DFT results

Task: estimate the r²SCAN result for substitutional Ni on the Cu site in CuLaPdY in F-43m (1 out of 8).
Answer: DOS within ~0.4 eV of EF 0.702 states/eV per atom

Task: estimate the DFT-LDA result for Pt5PdGe2Si in Amm2 (remark: doubtful: the k-mesh, or the interpolation on it, may be too coarse).
Answer: DOS within ~0.2 eV of EF 0.257 states/eV per atom

Q: What does SevenNet-l3i5 (machine-learned potential) give for substitutional Si on the P site (site 1 of 3) in Al2As3Ga4P3 in Pm (1 out of 6)?
A: The substitutional energy is 1.7 eV.

Q: What does r²SCAN give for a (101)-oriented surface of Mn5Nb4Ta in P4/mmm (film thickness 5.9 Å)?
A: The work function φ is 3.9 eV.

Q: What does HSE give for a substitutional Sb atom in Al in I4/mmm (1 out of 36)?
A: The DOS within ~0.4 eV of EF is 0.349 states/eV per atom.

Q: What does optB88-vdW give for a neutral Pt vacancy (site 3 of 4) in Pt4S2Se5Te in P3m1 (periodic cell with 36 atoms)?
A: The DOS within ~0.4 eV of EF is 0.348 states/eV per atom.

Q: What does PBEsol+DMFT give for substitutional Hg on the Cu site in rhombohedral perovskite CuLaO3 (1 out of 8)?
A: The max. long-lived d moment (PM state) is 0.130 Bohr magnetons and the max. d-shell μ_inst is 0.941 Bohr magnetons.

Task: estimate the GGA-PBEsol result for neutral In on the P site (site 1 of 4) in Al3InP4 in R3m (periodic cell with 32 atoms).
Answer: computed highest occupied to lowest unoccupied eigenvalue gap 0.000 eV

Task: estimate the HSE result for a (100)-oriented surface of Cu3Ni4Ti in I4/mmm (film thickness 5.5 Å).
Answer: computed band gap 0.0 eV

Task: estimate the optPBE-vdW result for substitutional Mg on the vanadium site in tetragonal spinel O4V2Zn (1 out of 8).
Answer: DOS within ~0.4 eV of EF 0.542 states/eV per atom, spin polarization near the Fermi level 5.91 %, total magnetization of the cell 1.509 Bohr magnetons and largest local spin magnetic moment μ_spin 1.471 Bohr magnetons

Task: estimate the HISS result for the (110) surface of Sc4SbBi3 in P2/c (10.6 Å film) (remark: doubtful).
Answer: computed band gap 0.3 eV

Task: estimate the DFT-LDA result for a neutral F vacancy in YBiO2F2 in P-4m2 (24-atom cell, from the pure elements) (remark: doubtful: it includes the strain energy of another functional's geometry).
Answer: E_f 5.5 eV